hydroxylated monoclinic HfO2(-111) with 2.3×10¹⁴ cm⁻² terminal and 2.3×10¹⁴ cm⁻² bridging OH groups, reaction W(CO)6 → W(CO)5* + CO (neutral ligand's displacement), surface cell area 1.31 nm²
functional: ωB97M-V//r2SCAN+rVV10
remark: not checked against measurements; a more strongly bound state lies off this path; the barrier may be largely the molecule's release from another site
activation energy from the adsorbed state: 1.49 eV
overall kinetic barrier for reaction and desorption (largest cumulative climb between any state and a later one): 1.49 eV